Calculations on an F atom (bonded to Mo, and to Hf of the surface; one of 2 alike) of intact adsorbed MoF6 on clean (001)-oriented monoclinic HfO2 surface (coverage 0.95 per nm²) with PBEsol ΔSCF on r2SCAN+rVV10 geometries (remark: its lab check passed, but had no case like this; the surface is metastable, as it has a lower form; partly dissociated, with a bond stretched by over 18%; at best metastable, as a reacted form is lower; a bond of the surface opens) yield a F 1s BE (vs. E_vac of the adsorbate-free surface, one-point calibration to experiment) of 690.90 eV.